Computed values

DFT (PBEsol) run on Ru2Co4Cu (R3m) finished: unit cell dimension a = 2.552 Å, cell length c = 42.98 Å, density = 10.31 g/cc, average nearest-neighbor distance = 2.469 Å
HSE06 hybrid DFT run on Pb6S5Se (C2/m), -1.6% uniaxial strain along [100] finished: unit cell dimension a = 7.229 Å, length of lattice vector b = 12.79 Å, cell length c = 7.396 Å, density = 7.640 g/cc, average nearest-neighbor distance = 2.967 Å, minimum first-shell coordination distance d_min of Se = 3.043 Å